We ran PBEsol+DMFT on rhombohedral Na4RuH6 (R-3c) and found that its largest long-lived d-shell local moment in the paramagnetic state is 0.014 μB and its max. d-shell μ_inst is 1.177 μB.

We ran PET-OMat-S (machine-learned potential) on cubic Cu4SnPb7 (P-43m) and found that its shear modulus (VRH average) is 12.33 GPa, its VRH Young's modulus is 33.85 GPa, its ω_max(Γ) of the simulation cell is 113.7 1/cm, its CuSn2–CuPb2 mixing energy (Fm-3m endmembers as reference) is 2.494 meV/atom, its ν_VRH is 0.372 and its longitudinal acoustic velocity (polycrystalline average) is 2.479 km/s.

We ran PBEsol on neutral interstitial F (F_i) in monoclinic Mg5MnS6 (C2/m) (supercell size: 36 atoms, reference: pure elements) and found that its energy of formation is -1.6 eV.

When a neutral Pb vacancy (site 1 of 2) in SrPb3S4 (Cmmm) (32-atom cell) is calculated with r2SCAN+rVV10, the theoretical widest gap in the density of states around EF is 1.008 eV and the theoretical gap between the highest occupied and lowest unoccupied levels is 0.000 eV.

We ran vdW-DF-cx on an orthorhombic PdIn2(010) slab (Fddd) (t_film = 12.3 Å) and found that its vacuum work function is 3.9 eV.

We ran HSE06 on a neutral Ge vacancy in BaRuIrGe2 (I-4m2) (25-atom cell, from the pure elements) (remark: doubtful: it includes the strain energy of another functional's geometry) and found that its energy of formation is 4.2 eV.

When a neutral Cu-on-Hf antisite in KCuHfS3 (Cmcm) (36-atom cell) is calculated with r²SCAN, the mean radial displacement of the defect's first coordination shell (positive outward) is -0.031 angstrom and the maximum change in position of a host atom is 0.080 angstrom.

We ran PBEsol on a triclinic Ag3Br2Cl2(100) slab (P-1) (t_film = 7.8 Å) and found that its IP is 6.3 eV.

When a triclinic InGa3PAs3(010) slab (P1) (t_film = 6.0 Å) is calculated with HSE06, the ⟨dNN⟩ is 2.426 angstrom, the distance between the top and bottom atomic planes of the slab is 4.740 angstrom and the separation of the closest pair of atoms is 2.338 angstrom.

We ran EV93 on tetragonal Cs2NiBrCl5 (I4mm) and found that its absorption edge at α = 10 μm⁻¹ is 1.325 eV, its reflectance at 589 nm is 5.344 %, its refractive index n (λ = 589 nm) is 1.317, its 589 nm extinction coefficient is 0.444, its refractive index n (λ = 193 nm) is 1.754 and its 193 nm extinction coefficient is 0.001.

When Mg2Rh3Si (Cmmm) is calculated with PBEsol (remark: without LO-TO splitting), the highest optical phonon frequency at Γ is 378 1/cm.

We ran r²SCAN on rhombohedral Y6ScAlN8 (R-3m) and found that its theoretical widest gap in the density of states around EF is 0.594 eV and its theoretical gap between the highest occupied and lowest unoccupied levels is 0.594 eV.